GFN1-xTB (tight binding) gives B2NAs (P-4m2, no. 115) (+3% uniaxial strain along [110], other dimensions held) a total energy per atom referenced to zero strain of 10.21 meV atom⁻¹ and an applied uniaxial stress (σ > 0 for tension) of 11.20 GPa.
r²SCAN gives tetragonal CaC2 (-1.5% uniaxial strain along [110]) a unit-cell parameter a of 3.849 Å, a c-axis lattice parameter of 6.413 Å, a mass per unit volume of 2.241 g/cm^3, a mean nearest-neighbor separation of 1.696 Å, a minimum distance from C to its nearest neighbors of 1.254 Å and a maximum first-shell bond length around carbon of 1.254 Å. When unstrained CaC2 (CaC2 I, tI6, I4/mmm) is measured, a = 3.88, c = 6.37 Å. When unstrained CaC2 (tetragonal, I4/mmm) is measured, the density is 2.21 g/cm³.